Computed values

tetragonal Y₃CBi (space group P4/mbm, #127), (100)-oriented surface, 10.3 Å thick; vdW-DF-C09; work function 1.95 eV
Au3InSb2 (space group I4/mmm), (100) surface, 7.9 Å film; DFT-PBEsol; work function 4.67 eV
hexagonal ScZnIn intermetallic (space group P6̄2m, #189), (101̄0)-oriented surface, 19.7 Å thick; DFT-r2SCAN; work function 3.99 eV
tetragonal Sc₄GeS₃ (space group I4/mmm, #139), (100)-oriented surface, 7.8 Å thick; DFT-HSE06; work function 3.08 eV
rhombohedral La₄InGa₂ intermetallic (space group R3̄m, #166), (101̄1)-oriented surface, 4.5 Å thick; DFT-PBEsol; work function 2.47 eV
Y3RhPd2InSn2 (space group Amm2), (010) surface, 19.9 Å film; DFT-PBEsol; work function 3.48 eV
L12 Al₃Ti (space group Pm3̄m, #221), (111)-oriented surface, 4.6 Å thick; DFT-r2SCAN; work function 4.40 eV
Mg5ZnGa6 (space group Immm), (001) surface, 19.0 Å film; N12; work function 3.60 eV
rhombohedral Rh (space group R3̄m, #166), (0001)-oriented surface, 13.1 Å thick; rMS-RPBEl; work function 4.92 eV [measured: Rh (phase not stated): work function 4.8 eV (polycrystal, from Richardson plot, thermionic emission)]
orthorhombic Y₆Zn₅Al intermetallic (space group Cmmm, #65), (010)-oriented surface, 22.5 Å thick; DFT-r2SCAN; work function 3.55 eV
hexagonal nickel niobium phosphide (NiNbP₂) (space group P6₃/mmc, #194), (112̄0)-oriented surface, 8.4 Å thick; DFT-HSE06; work function 4.54 eV
monoclinic Ba₄PtAg₂ intermetallic (space group C2/m, #12), (110)-oriented surface, 13.5 Å thick; HSE12s; work function 2.41 eV